Relaxed structures from a DFT study of a Ga vacancy near the interface of pseudomorphic Al0.5Ga0.5N on GaN(0001)

They can include metastable forms and reference structures, such as a clean host or a free molecule. Learned potentials proposed many of the starting structures, and made any amorphous part.

A periodic cell (Al40Ga119N160, charge -2, net moment 1 μB), relaxed in r2SCAN:
319
Lattice="12.7344 0 0 0 11.0283 0 0 0 25.6158" pbc="T T T"
N 0.002 1.84 0.729
N 3.182 1.837 0.675
N 6.37 1.839 0.705
N 9.55 1.837 0.677
N 1.59 4.595 0.684
N 4.777 4.596 0.722
N 7.958 4.594 0.676
N 11.145 4.597 0.73
N 3.185 7.353 0.727
N 6.365 7.351 0.68
N 9.554 7.353 0.728
N 12.733 7.352 0.684
N 1.593 10.11 0.727
N 4.773 10.108 0.674
N 7.961 10.11 0.721
N 11.142 10.108 0.682
Ga 1.599 0.923 1.339
Ga 4.774 0.917 1.315
Ga 7.961 0.923 1.329
Ga 11.137 0.916 1.327
Ga 0.005 3.679 1.343
Ga 3.18 3.672 1.324
Ga 6.372 3.675 1.329
Ga 9.544 3.673 1.325
Ga 1.587 6.43 1.329
Ga 4.781 6.435 1.337
Ga 7.954 6.429 1.325
Ga 11.148 6.437 1.342
Ga 3.19 9.194 1.338
Ga 6.362 9.188 1.321
Ga 9.555 9.194 1.339
Ga 12.73 9.188 1.33
N 1.594 0.92 3.3
N 4.774 0.918 3.285
N 7.96 0.92 3.293
N 11.14 0.918 3.293
N 0.002 3.677 3.302
N 3.182 3.675 3.29
N 6.369 3.676 3.293
N 9.549 3.675 3.291
N 1.59 6.432 3.295
N 4.777 6.434 3.299
N 7.957 6.432 3.291
N 11.145 6.434 3.302
N 3.186 9.191 3.299
N 6.365 9.189 3.289
N 9.552 9.191 3.3
N 12.732 9.189 3.295
Ga -0.001 1.837 3.925
Ga 3.186 1.838 3.926
Ga 6.366 1.837 3.921
Ga 9.55 1.838 3.926
Ga 1.594 4.595 3.929
Ga 4.776 4.594 3.922
Ga 7.959 4.595 3.926
Ga 11.141 4.594 3.926
Ga 0.001 7.353 3.931
Ga 3.184 7.352 3.925
Ga 6.368 7.353 3.926
Ga 9.549 7.352 3.925
Ga 1.592 10.109 3.925
Ga 4.777 10.111 3.925
Ga 7.957 10.11 3.922
Ga 11.143 10.11 3.929
N -0.001 1.837 5.885
N 3.184 1.838 5.885
N 6.367 1.837 5.881
N 9.55 1.838 5.885
N 1.592 4.595 5.887
N 4.775 4.594 5.882
N 7.959 4.595 5.884
N 11.142 4.595 5.886
N 0 7.352 5.889
N 3.183 7.352 5.885
N 6.367 7.352 5.885
N 9.55 7.352 5.885
N 1.591 10.109 5.885
N 4.775 10.109 5.884
N 7.958 10.109 5.882
N 11.142 10.109 5.887
Ga 1.591 0.918 6.522
Ga 4.776 0.919 6.521
Ga 7.957 0.918 6.521
Ga 11.142 0.919 6.523
Ga -0.001 3.675 6.523
Ga 3.184 3.676 6.522
Ga 6.366 3.675 6.521
Ga 9.55 3.676 6.522
Ga 1.592 6.433 6.524
Ga 4.775 6.432 6.521
Ga 7.958 6.433 6.522
Ga 11.141 6.433 6.523
Ga 0 9.19 6.524
Ga 3.183 9.19 6.522
Ga 6.367 9.19 6.521
Ga 9.549 9.19 6.522
N 1.591 0.918 8.478
N 4.775 0.918 8.473
N 7.957 0.918 8.476
N 11.142 0.918 8.476
N 3.183 3.675 8.475
N 6.366 3.675 8.475
N 9.55 3.676 8.475
N 12.733 3.675 8.478
N 1.591 6.433 8.477
N 4.774 6.432 8.477
N 7.958 6.433 8.474
N 11.141 6.433 8.479
N -0.001 9.19 8.477
N 3.182 9.19 8.478
N 6.366 9.19 8.474
N 9.549 9.19 8.478
Ga 3.185 1.838 9.118
Ga 6.365 1.837 9.12
Ga 9.55 1.838 9.118
Ga 12.732 1.837 9.121
Ga 1.592 4.595 9.118
Ga 4.774 4.593 9.12
Ga 7.958 4.595 9.118
Ga 11.14 4.594 9.12
Ga 0 7.353 9.12
Ga 3.182 7.351 9.121
Ga 6.367 7.352 9.117
Ga 9.548 7.351 9.121
Ga 1.59 10.108 9.122
Ga 4.776 10.11 9.118
Ga 7.956 10.108 9.121
Ga 11.142 10.109 9.119
N 3.185 1.838 11.065
N 6.363 1.835 11.068
N 9.551 1.838 11.065
N 12.731 1.836 11.072
N 1.593 4.596 11.066
N 4.772 4.592 11.07
N 7.959 4.595 11.064
N 11.139 4.594 11.071
N 0.001 7.354 11.069
N 3.18 7.35 11.072
N 6.368 7.352 11.064
N 9.547 7.35 11.072
N 1.588 10.107 11.073
N 4.777 10.11 11.065
N 7.955 10.107 11.071
N 11.143 10.11 11.067
Ga 1.594 0.92 11.715
Ga 4.774 0.918 11.728
Ga 7.956 0.92 11.716
Ga 11.138 0.918 11.724
Ga 0 3.676 11.713
Ga 3.182 3.673 11.724
Ga 6.367 3.673 11.716
Ga 9.546 3.674 11.722
Ga 1.59 6.431 11.724
Ga 4.777 6.432 11.714
Ga 7.954 6.431 11.724
Ga 11.142 6.434 11.714
Ga 3.185 9.191 11.715
Ga 6.363 9.188 11.726
Ga 9.549 9.191 11.715
Ga 12.731 9.19 11.726
N 1.623 0.937 13.656
N 4.745 0.9 13.677
N 7.987 0.937 13.653
N 11.11 0.901 13.678
N 0.03 3.694 13.656
N 3.15 3.656 13.675
N 6.398 3.691 13.653
N 9.519 3.658 13.673
N 1.559 6.415 13.68
N 4.807 6.45 13.654
N 7.926 6.414 13.678
N 11.173 6.452 13.657
N 3.214 9.209 13.657
N 6.334 9.169 13.677
N 9.582 9.209 13.656
N 12.702 9.174 13.683
Ga 0 1.838 14.293
Al 3.189 1.836 14.284
Ga 6.367 1.837 14.321
Al 9.544 1.837 14.279
Al 1.593 4.593 14.276
Ga 4.779 4.591 14.297
Al 7.955 4.59 14.279
Ga 11.14 4.594 14.29
Al 6.366 7.35 14.282
Al -0.001 7.353 14.276
Ga 3.189 7.353 14.293
Ga 9.548 7.354 14.294
Ga 1.596 10.112 14.294
Al 4.777 10.113 14.286
Ga 7.956 10.113 14.298
Al 11.138 10.111 14.28
N 3.149 1.823 16.157
N 9.518 1.825 16.154
N 0.028 1.857 16.237
N 6.398 1.855 16.25
N 1.554 4.578 16.161
N 4.796 4.608 16.23
N 7.933 4.572 16.153
N 11.174 4.615 16.237
N 6.334 7.322 16.166
N 12.701 7.337 16.164
N 3.212 7.367 16.237
N 9.581 7.369 16.238
N 1.623 10.129 16.243
N 4.745 10.083 16.159
N 7.983 10.119 16.231
N 11.107 10.094 16.167
Al 1.606 0.931 16.821
Ga 11.119 0.924 16.831
Al 0.004 3.679 16.811
Ga 3.18 3.663 16.82
Ga 9.533 3.666 16.822
Ga 1.585 6.428 16.817
Al 4.782 6.423 16.826
Ga 7.948 6.412 16.832
Al 11.145 6.437 16.812
Al 3.198 9.197 16.822
Ga 6.355 9.185 16.824
Al 9.546 9.199 16.825
Ga 12.724 9.193 16.821
Ga 4.788 0.923 16.911
Al 7.953 0.927 16.883
Al 6.373 3.667 16.882
N 8.155 0.848 18.68
N 1.591 0.951 18.707
N 0.034 3.702 18.702
N 6.407 3.883 18.679
N 11.188 6.448 18.702
N 4.785 6.474 18.71
N 3.193 9.174 18.709
N 9.608 9.186 18.708
N 4.569 0.796 18.76
N 11.14 0.912 18.782
N 3.137 3.661 18.773
N 9.53 3.664 18.775
N 1.547 6.407 18.773
N 7.957 6.441 18.783
N 6.332 9.156 18.775
N 12.703 9.173 18.776
Ga 0.005 1.848 19.34
Al 3.191 1.821 19.325
Al 9.525 1.822 19.33
Al 1.589 4.588 19.335
Ga 4.81 4.573 19.321
Al 7.935 4.586 19.329
Ga 11.146 4.596 19.335
Ga 3.182 7.348 19.338
Al 6.362 7.341 19.329
Ga 9.569 7.362 19.337
Al 12.73 7.351 19.335
Ga 1.609 10.127 19.327
Al 4.761 10.116 19.324
Ga 7.957 10.146 19.32
Al 11.131 10.117 19.331
N 3.129 1.825 21.237
N 9.534 1.825 21.241
N 1.552 4.576 21.236
N 7.94 4.588 21.241
N 6.332 7.325 21.235
N 12.699 7.333 21.235
N 4.734 10.065 21.237
N 11.11 10.092 21.235
N 0.032 1.863 21.314
N 4.791 4.624 21.308
N 11.179 4.616 21.307
N 3.204 7.367 21.312
N 9.594 7.369 21.312
N 1.621 10.131 21.304
N 7.995 10.106 21.308
N 6.396 1.853 21.512
Ga 4.748 0.901 21.796
Al 7.989 0.902 21.82
Al 6.37 3.709 21.82
Ga 6.36 9.183 21.849
Al 1.593 0.925 21.861
Ga 11.138 0.919 21.859
Al 0.004 3.68 21.866
Ga 3.177 3.671 21.853
Ga 9.543 3.672 21.856
Ga 1.581 6.426 21.862
Al 4.774 6.436 21.857
Ga 7.956 6.433 21.855
Al 11.149 6.434 21.865
Al 3.184 9.189 21.86
Al 9.557 9.19 21.858
Ga 12.727 9.189 21.855
N 1.624 0.939 23.767
N 4.733 0.894 23.811
N 8.006 0.934 23.752
N 11.113 0.898 23.832
N 0.036 3.698 23.77
N 3.146 3.658 23.829
N 6.404 3.709 23.752
N 9.52 3.658 23.831
N 1.555 6.412 23.832
N 7.928 6.418 23.829
N 4.81 6.458 23.765
N 11.182 6.453 23.769
N 3.215 9.209 23.765
N 6.333 9.168 23.826
N 9.592 9.21 23.765
N 12.7 9.169 23.828
Ga 6.37 1.84 24.34
Ga 0.005 1.841 24.383
Al 3.184 1.835 24.38
Al 9.549 1.836 24.384
Al 1.591 4.593 24.393
Ga 4.78 4.598 24.371
Al 7.957 4.595 24.382
Ga 11.147 4.597 24.384
Ga 3.188 7.355 24.381
Al 6.365 7.352 24.387
Ga 9.557 7.356 24.381
Al 12.733 7.351 24.394
Ga 1.596 10.112 24.381
Al 4.773 10.11 24.378
Ga 7.963 10.112 24.37
Al 11.141 10.108 24.391

A periodic cell (Al40Ga119N160, charge +2, net moment 1 μB), relaxed in r2SCAN:
319
Lattice="12.7344 0 0 0 11.0283 0 0 0 25.6158" pbc="T T T"
N 3.178 1.833 0.686
N 6.367 1.836 0.717
N 9.545 1.835 0.685
N 12.732 1.836 0.733
N 1.588 4.591 0.691
N 4.776 4.592 0.734
N 7.955 4.591 0.686
N 11.142 4.594 0.734
N 3.183 7.349 0.734
N 6.365 7.347 0.689
N 12.731 7.35 0.688
N 9.549 7.351 0.735
N 1.59 10.107 0.731
N 4.771 10.104 0.685
N 7.957 10.107 0.732
N 11.137 10.106 0.685
Ga 4.768 0.913 1.347
Ga 1.593 0.918 1.363
Ga 7.959 0.921 1.361
Ga 11.133 0.913 1.353
Ga 0.003 3.676 1.365
Ga 3.175 3.668 1.353
Ga 6.371 3.673 1.362
Ga 9.544 3.67 1.353
Ga 1.583 6.428 1.355
Ga 4.778 6.433 1.366
Ga 7.952 6.426 1.357
Ga 11.147 6.435 1.366
Ga 3.185 9.191 1.364
Ga 6.357 9.184 1.353
Ga 9.554 9.191 1.366
Ga 12.726 9.185 1.352
N 1.59 0.917 3.309
N 4.771 0.915 3.299
N 7.957 0.917 3.307
N 11.136 0.915 3.303
N 3.179 3.672 3.303
N 6.367 3.673 3.308
N 9.546 3.672 3.303
N 12.733 3.674 3.311
N 1.586 6.429 3.304
N 4.774 6.431 3.311
N 7.954 6.428 3.305
N 11.141 6.431 3.311
N 3.182 9.188 3.31
N 6.362 9.186 3.303
N 9.549 9.188 3.311
N 12.728 9.186 3.302
Ga 3.182 1.834 3.943
Ga 6.363 1.834 3.942
Ga 9.548 1.835 3.945
Ga 12.73 1.834 3.941
Ga 1.589 4.593 3.945
Ga 4.772 4.591 3.941
Ga 7.957 4.591 3.946
Ga 11.139 4.592 3.943
Ga 3.18 7.348 3.942
Ga 6.365 7.349 3.946
Ga 9.547 7.349 3.944
Ga 12.732 7.35 3.946
Ga 1.587 10.105 3.941
Ga 4.773 10.107 3.944
Ga 7.955 10.106 3.942
Ga 11.14 10.107 3.946
N 3.18 1.834 5.896
N 6.363 1.834 5.896
N 9.547 1.835 5.898
N 12.729 1.835 5.895
N 1.588 4.592 5.897
N 4.773 4.591 5.895
N 7.956 4.592 5.899
N 11.139 4.592 5.897
N 3.18 7.348 5.895
N 6.364 7.348 5.898
N 9.547 7.349 5.897
N 12.731 7.349 5.899
N 1.587 10.105 5.894
N 4.772 10.105 5.897
N 7.955 10.106 5.896
N 11.139 10.106 5.898
Ga 1.586 0.915 6.525
Ga 4.771 0.915 6.528
Ga 7.954 0.915 6.529
Ga 11.139 0.915 6.528
Ga 3.18 3.673 6.525
Ga 6.363 3.672 6.529
Ga 9.548 3.673 6.529
Ga 12.731 3.672 6.528
Ga 1.588 6.43 6.528
Ga 4.772 6.429 6.528
Ga 7.956 6.43 6.53
Ga 11.139 6.43 6.53
Ga 3.178 9.186 6.526
Ga 6.364 9.186 6.527
Ga 9.547 9.187 6.529
Ga 12.73 9.187 6.529
N 1.585 0.914 8.483
N 4.77 0.914 8.486
N 7.954 0.914 8.49
N 11.137 0.914 8.485
N 3.18 3.674 8.481
N 6.363 3.672 8.489
N 9.548 3.673 8.486
N 12.731 3.672 8.487
N 1.588 6.43 8.485
N 4.772 6.43 8.488
N 7.955 6.431 8.488
N 11.138 6.431 8.489
N 3.177 9.184 8.484
N 6.364 9.184 8.484
N 9.546 9.187 8.489
N 12.729 9.188 8.486
Ga 3.175 1.836 9.103
Ga 6.361 1.833 9.112
Ga 9.549 1.835 9.109
Ga 12.728 1.833 9.112
Ga 1.589 4.592 9.11
Ga 4.769 4.591 9.111
Ga 7.958 4.593 9.11
Ga 11.14 4.592 9.113
Ga 3.178 7.347 9.114
Ga 6.364 7.348 9.114
Ga 9.546 7.349 9.116
Ga 12.732 7.351 9.112
Ga 1.586 10.105 9.112
Ga 4.771 10.1 9.105
Ga 7.953 10.103 9.113
Ga 11.139 10.106 9.114
N 3.171 1.838 11.06
N 6.357 1.831 11.081
N 9.55 1.838 11.072
N 12.724 1.833 11.075
N 1.592 4.593 11.071
N 4.769 4.591 11.077
N 7.961 4.595 11.073
N 11.14 4.594 11.078
N 3.178 7.343 11.079
N 6.365 7.348 11.08
N 0 7.353 11.072
N 9.544 7.35 11.083
N 1.584 10.104 11.075
N 4.771 10.094 11.063
N 7.951 10.101 11.08
N 11.137 10.107 11.077
Ga 1.584 0.915 11.691
Ga 4.75 0.903 11.674
Ga 7.96 0.913 11.681
Ga 11.137 0.915 11.704
Ga 0.002 3.672 11.69
Ga 3.178 3.669 11.7
Ga 6.365 3.678 11.68
Ga 9.551 3.675 11.696
Ga 1.586 6.428 11.704
Ga 4.771 6.428 11.698
Ga 7.955 6.43 11.705
Ga 11.143 6.436 11.692
Ga 3.176 9.183 11.693
Ga 6.359 9.185 11.705
Ga 9.547 9.189 11.7
Ga 12.728 9.188 11.706
N 1.609 0.932 13.65
N 4.705 0.874 13.634
N 7.989 0.934 13.653
N 11.103 0.901 13.684
N 0.037 3.691 13.65
N 3.157 3.653 13.682
N 6.401 3.693 13.651
N 9.529 3.662 13.676
N 1.557 6.412 13.678
N 4.805 6.441 13.669
N 7.928 6.41 13.688
N 11.174 6.46 13.654
N 3.204 9.196 13.653
N 6.334 9.168 13.69
N 9.571 9.21 13.673
N 12.695 9.175 13.681
Al 3.17 1.825 14.244
Ga 6.317 1.807 14.157
Al 9.552 1.847 14.232
Al 1.595 4.594 14.244
Al 7.97 4.59 14.231
Ga 11.16 4.605 14.242
Al 0.004 7.358 14.247
Al 4.758 10.099 14.245
Ga 12.731 1.837 14.259
Ga 4.776 4.585 14.251
Ga 3.177 7.347 14.262
Al 6.366 7.345 14.252
Ga 9.552 7.351 14.261
Ga 1.587 10.108 14.261
Ga 7.95 10.11 14.256
Al 11.139 10.111 14.254
N 3.129 1.812 16.14
N 6.306 1.801 16.082
N 1.574 4.577 16.148
N 12.712 7.347 16.15
N 4.731 10.067 16.142
N 9.504 1.845 16.158
N 0.013 1.856 16.229
N 7.944 4.556 16.159
N 11.208 4.64 16.206
N 3.22 7.35 16.233
N 6.337 7.32 16.162
N 9.572 7.375 16.239
N 1.618 10.124 16.229
N 11.097 10.095 16.162
N 4.84 4.572 16.272
N 7.968 10.167 16.283
Al 7.877 0.994 16.619
Al 6.394 3.567 16.615
Al 1.584 0.918 16.789
Ga 4.732 0.891 16.834
Ga 11.123 0.918 16.782
Ga 3.172 3.646 16.766
Al 0.021 3.68 16.773
Ga 9.614 3.712 16.773
Ga 1.585 6.426 16.787
Al 4.782 6.412 16.768
Ga 7.951 6.418 16.778
Al 11.164 6.458 16.773
Al 3.181 9.182 16.786
Ga 6.333 9.181 16.771
Al 9.543 9.206 16.774
Ga 12.727 9.195 16.792
N 7.845 1.961 18.407
N 7.21 3.06 18.404
N 4.628 0.823 18.726
N 1.589 0.946 18.687
N 3.127 3.637 18.744
N 0.066 3.692 18.672
N 4.801 6.417 18.68
N 11.213 6.5 18.674
N 3.204 9.185 18.686
N 9.57 9.209 18.686
N 11.048 0.917 18.75
N 9.722 3.779 18.752
N 1.555 6.409 18.76
N 7.92 6.362 18.755
N 6.304 9.111 18.751
N 12.688 9.2 18.758
Ga 0.002 1.846 19.328
Al 3.191 1.792 19.327
Al 1.559 4.591 19.331
Al 6.346 7.275 19.34
Ga 9.592 7.311 19.33
Al 0.012 7.389 19.332
Ga 3.147 7.386 19.339
Ga 1.597 10.129 19.324
Al 4.746 10.126 19.329
Al 11.132 10.129 19.338
Al 9.65 2.016 19.358
Al 8.162 4.587 19.359
Ga 4.459 4.735 19.448
Ga 11.278 4.675 19.351
Ga 7.93 9.738 19.444
N 3.129 1.812 21.222
N 9.507 1.829 21.204
N 1.563 4.571 21.22
N 7.93 4.565 21.204
N 6.334 7.323 21.222
N 12.704 7.338 21.221
N 4.729 10.068 21.223
N 11.101 10.092 21.221
N 0.017 1.859 21.287
N 4.804 4.612 21.289
N 11.194 4.628 21.307
N 3.216 7.359 21.292
N 9.583 7.367 21.282
N 1.619 10.126 21.287
N 7.987 10.116 21.283
N 6.382 1.844 21.483
Ga 4.734 0.893 21.846
Al 1.583 0.915 21.869
Al 7.982 0.915 21.865
Ga 11.137 0.912 21.876
Ga 3.144 3.632 21.902
Al 0.011 3.676 21.886
Al 6.379 3.694 21.869
Ga 9.565 3.682 21.895
Ga 1.578 6.424 21.881
Ga 7.953 6.43 21.881
Al 11.162 6.444 21.886
Al 4.778 6.457 21.899
Al 3.174 9.189 21.874
Ga 6.313 9.176 21.9
Al 9.584 9.182 21.892
Ga 12.73 9.189 21.874
N 1.619 0.937 23.758
N 4.729 0.889 23.819
N 8.002 0.93 23.751
N 11.102 0.899 23.82
N 0.038 3.694 23.768
N 3.148 3.653 23.832
N 6.402 3.705 23.754
N 9.518 3.656 23.826
N 1.554 6.41 23.826
N 4.81 6.45 23.769
N 7.925 6.409 23.821
N 11.177 6.457 23.767
N 3.213 9.204 23.761
N 6.331 9.164 23.83
N 9.583 9.207 23.763
N 12.695 9.171 23.823
Ga 0.004 1.838 24.409
Al 3.173 1.826 24.413
Ga 6.363 1.833 24.387
Al 9.549 1.834 24.415
Al 1.585 4.593 24.421
Ga 4.777 4.594 24.415
Al 7.957 4.592 24.418
Ga 11.155 4.601 24.412
Al 6.365 7.343 24.422
Ga 3.181 7.354 24.412
Ga 9.557 7.351 24.415
Al 12.731 7.353 24.416
Ga 1.592 10.111 24.405
Al 4.761 10.103 24.414
Ga 7.962 10.107 24.413
Al 11.139 10.108 24.414

A periodic cell (Al40Ga119N160, charge +2, net moment 1 μB), relaxed in r2SCAN:
319
Lattice="12.7344 0 0 0 11.0283 0 0 0 25.6158" pbc="T T T"
N 4.784 10.125 0.65
N 0.017 1.845 0.719
N 3.202 1.838 0.65
N 6.379 1.846 0.695
N 9.555 1.841 0.663
N 1.606 4.599 0.672
N 4.794 4.599 0.7
N 7.962 4.599 0.663
N 11.157 4.603 0.727
N 0.01 7.357 0.677
N 3.198 7.362 0.714
N 6.374 7.363 0.67
N 9.562 7.361 0.725
N 1.606 10.117 0.711
N 7.968 10.124 0.703
N 11.151 10.114 0.677
Ga 1.613 0.927 1.348
Ga 4.783 0.923 1.338
Ga 11.147 0.923 1.339
Ga 3.193 3.676 1.333
Ga 6.383 3.685 1.35
Ga 9.554 3.679 1.337
Ga 1.599 6.436 1.341
Ga 4.791 6.441 1.347
Ga 7.961 6.437 1.34
Ga 0.006 9.193 1.342
Ga 3.201 9.202 1.347
Ga 6.37 9.199 1.333
Ga 7.974 0.93 1.35
Ga 0.019 3.685 1.356
Ga 11.159 6.445 1.36
Ga 9.563 9.203 1.353
N 1.601 0.924 3.296
N 4.78 0.922 3.287
N 7.963 0.924 3.296
N 11.144 0.923 3.292
N 0.007 3.68 3.303
N 3.189 3.676 3.286
N 6.373 3.678 3.296
N 9.552 3.678 3.291
N 1.596 6.435 3.294
N 4.782 6.435 3.295
N 7.96 6.434 3.292
N 11.148 6.439 3.306
N 0.003 9.193 3.295
N 3.192 9.195 3.295
N 6.369 9.194 3.286
N 9.554 9.196 3.3
Ga 0.004 1.84 3.936
Ga 3.19 1.841 3.939
Ga 6.37 1.841 3.938
Ga 9.555 1.842 3.94
Ga 1.599 4.598 3.939
Ga 4.779 4.597 3.935
Ga 7.963 4.598 3.94
Ga 11.145 4.597 3.938
Ga 0.006 7.356 3.942
Ga 3.188 7.355 3.935
Ga 6.371 7.356 3.937
Ga 9.552 7.356 3.938
Ga 1.597 10.112 3.935
Ga 4.781 10.113 3.939
Ga 7.96 10.113 3.937
Ga 11.146 10.113 3.94
N 3.183 1.837 5.893
N 6.365 1.837 5.893
N 9.548 1.838 5.894
N 12.732 1.837 5.892
N 1.592 4.594 5.894
N 4.774 4.594 5.891
N 7.957 4.595 5.895
N 11.14 4.594 5.894
N -0.001 7.352 5.896
N 3.183 7.351 5.891
N 6.365 7.352 5.893
N 9.547 7.352 5.894
N 1.591 10.108 5.891
N 4.774 10.109 5.893
N 7.955 10.109 5.893
N 11.14 10.109 5.895
Ga 1.589 0.918 6.529
Ga 4.773 0.918 6.531
Ga 7.955 0.918 6.532
Ga 11.139 0.919 6.531
Ga 3.183 3.675 6.53
Ga 6.364 3.675 6.532
Ga 9.548 3.675 6.532
Ga 12.732 3.675 6.53
Ga 1.591 6.432 6.53
Ga 4.774 6.432 6.531
Ga 7.956 6.433 6.532
Ga 11.139 6.432 6.53
Ga 3.181 9.189 6.529
Ga 6.365 9.189 6.532
Ga 9.546 9.19 6.531
Ga 12.732 9.19 6.53
N 1.582 0.915 8.49
N 4.767 0.914 8.49
N 7.949 0.914 8.493
N 11.131 0.916 8.49
N 3.177 3.672 8.489
N 6.359 3.671 8.493
N 9.541 3.672 8.491
N 12.725 3.672 8.492
N 1.585 6.428 8.489
N 4.769 6.428 8.493
N 7.949 6.428 8.493
N 11.132 6.429 8.492
N 3.175 9.185 8.491
N 6.359 9.185 8.491
N 9.539 9.187 8.493
N 12.724 9.188 8.489
Ga 3.175 1.834 9.119
Ga 6.356 1.833 9.125
Ga 9.54 1.835 9.124
Ga 12.723 1.832 9.122
Ga 1.586 4.59 9.119
Ga 4.767 4.588 9.125
Ga 7.95 4.59 9.125
Ga 11.131 4.59 9.123
Ga 3.175 7.346 9.122
Ga 6.36 7.348 9.126
Ga 9.539 7.348 9.125
Ga 12.726 7.348 9.116
Ga 1.582 10.104 9.121
Ga 4.768 10.103 9.12
Ga 7.947 10.105 9.127
Ga 11.132 10.106 9.121
N 3.169 1.831 11.082
N 6.347 1.828 11.091
N 9.532 1.833 11.089
N 12.713 1.827 11.089
N 1.584 4.586 11.083
N 4.763 4.582 11.094
N 7.945 4.586 11.091
N 11.123 4.586 11.09
N 3.171 7.34 11.089
N 6.356 7.346 11.094
N 9.53 7.346 11.093
N 12.722 7.345 11.078
N 1.576 10.099 11.087
N 4.764 10.099 11.083
N 7.938 10.104 11.095
N 11.125 10.104 11.085
Ga 1.577 0.912 11.705
Ga 4.754 0.907 11.714
Ga 7.94 0.915 11.717
Ga 11.119 0.912 11.72
Ga 3.171 3.664 11.723
Ga 6.355 3.663 11.717
Ga 9.533 3.667 11.726
Ga 12.721 3.669 11.702
Ga 1.576 6.423 11.712
Ga 4.764 6.42 11.712
Ga 7.943 6.42 11.726
Ga 11.128 6.428 11.704
Ga 3.171 9.18 11.707
Ga 6.35 9.183 11.727
Ga 9.531 9.186 11.712
Ga 12.715 9.182 11.711
N 1.6 0.927 13.67
N 4.714 0.882 13.687
N 7.955 0.935 13.69
N 11.078 0.897 13.702
N 3.145 3.643 13.708
N 9.499 3.648 13.712
N 0.014 3.686 13.664
N 6.383 3.667 13.69
N 1.544 6.404 13.687
N 4.795 6.428 13.682
N 7.91 6.396 13.709
N 11.153 6.447 13.667
N 3.197 9.192 13.672
N 6.318 9.166 13.715
N 9.55 9.206 13.682
N 12.677 9.164 13.686
Al 3.166 1.815 14.273
Ga 6.314 1.808 14.292
Al 9.517 1.83 14.282
Ga 12.709 1.831 14.264
Al 1.577 4.584 14.255
Ga 4.772 4.573 14.289
Al 7.936 4.575 14.284
Ga 11.129 4.592 14.267
Ga 3.169 7.333 14.269
Al 6.351 7.34 14.267
Ga 9.533 7.347 14.276
Al 12.718 7.344 14.254
Ga 1.569 10.095 14.262
Al 4.748 10.104 14.275
Ga 7.936 10.116 14.292
Al 11.119 10.102 14.262
N 3.117 1.793 16.18
N 9.458 1.813 16.208
N 12.725 1.847 16.234
N 7.893 4.541 16.211
N 1.549 4.562 16.157
N 11.16 4.615 16.237
N 3.208 7.331 16.24
N 6.321 7.32 16.172
N 12.688 7.325 16.157
N 1.594 10.104 16.23
N 4.707 10.071 16.182
N 11.08 10.085 16.166
N 6.299 1.801 16.28
N 4.826 4.565 16.294
N 9.554 7.375 16.251
N 7.953 10.166 16.299
Al 1.551 0.898 16.77
Ga 11.102 0.907 16.789
Al 7.874 0.968 16.816
Ga 3.159 3.649 16.772
Al 6.369 3.583 16.815
Ga 9.549 3.678 16.802
Al 12.725 3.671 16.783
Ga 1.566 6.413 16.787
Al 4.777 6.402 16.795
Ga 7.936 6.418 16.793
Al 11.132 6.441 16.788
Al 3.152 9.156 16.772
Ga 6.331 9.176 16.777
Al 9.523 9.206 16.799
Ga 12.699 9.175 16.788
Ga 4.677 0.86 16.985
N 1.575 0.913 18.671
N 3.162 3.626 18.744
N 0.043 3.693 18.683
N 4.837 6.378 18.699
N 11.168 6.482 18.688
N 3.18 9.157 18.673
N 6.31 9.171 18.749
N 9.526 9.269 18.702
N 11.066 0.907 18.756
N 6.557 3.4 18.849
N 9.575 3.696 18.767
N 1.551 6.397 18.754
N 7.917 6.398 18.761
N 12.669 9.172 18.754
N 7.806 1.223 18.851
Al 3.109 1.813 19.255
Ga 12.718 1.846 19.322
Al 1.586 4.585 19.321
Ga 11.195 4.638 19.334
Ga 3.183 7.307 19.323
Al 6.361 7.327 19.33
Ga 9.553 7.38 19.329
Al 12.728 7.357 19.325
Al 4.718 10.044 19.258
Ga 1.567 10.089 19.315
Al 11.118 10.119 19.333
Al 9.608 1.925 19.366
Ga 4.759 4.534 19.36
Al 8.064 4.617 19.366
Ga 7.894 10.113 19.364
N 6.807 2.096 19.477
N 6.602 1.977 20.886
N 3.176 1.816 21.142
N 4.75 10.107 21.144
N 9.58 1.853 21.227
N 1.582 4.574 21.208
N 7.984 4.622 21.226
N 6.344 7.346 21.213
N 12.716 7.34 21.214
N 11.118 10.104 21.219
N 0.056 1.867 21.277
N 4.827 4.614 21.28
N 11.208 4.636 21.29
N 3.231 7.37 21.276
N 9.599 7.395 21.283
N 1.631 10.129 21.27
N 7.996 10.145 21.283
Al 1.602 0.915 21.843
Ga 4.723 0.886 21.782
Al 8.058 0.928 21.807
Al 6.424 3.762 21.807
Al 3.182 9.189 21.841
Ga 11.18 0.918 21.878
Al 0.029 3.689 21.867
Ga 3.185 3.675 21.855
Ga 9.594 3.704 21.89
Ga 1.592 6.432 21.863
Al 4.792 6.452 21.862
Ga 7.977 6.472 21.878
Al 11.168 6.455 21.869
Ga -0.001 9.188 21.864
Ga 6.364 9.192 21.857
Al 9.579 9.205 21.867
N 1.654 0.949 23.728
N 4.783 0.922 23.72
N 7.998 0.967 23.686
N 6.428 3.687 23.685
N 4.829 6.457 23.743
N 3.241 9.223 23.726
N 9.596 9.227 23.75
N 11.127 0.909 23.818
N 0.055 3.706 23.752
N 3.168 3.659 23.794
N 9.54 3.672 23.822
N 1.574 6.421 23.811
N 7.937 6.427 23.817
N 11.191 6.469 23.755
N 6.343 9.182 23.795
N 12.715 9.181 23.813
Al 3.199 1.847 24.377
Ga 0.028 1.852 24.395
Ga 6.396 1.855 24.376
Al 9.566 1.851 24.39
Al 1.605 4.602 24.399
Ga 4.8 4.6 24.374
Al 7.975 4.603 24.39
Ga 11.173 4.615 24.404
Al 0.012 7.361 24.404
Ga 3.204 7.363 24.389
Al 6.376 7.359 24.4
Ga 9.572 7.369 24.403
Ga 1.613 10.12 24.386
Al 4.789 10.116 24.377
Ga 7.974 10.129 24.377
Al 11.155 10.116 24.405
